[HSE06 hybrid DFT] monoclinic As7In8P (space group Cm, monoclinic), lead substituting for indium (Pb_In) (site 5 of 8), 1 in 16: calculated gap between filled and empty levels = 0.000 eV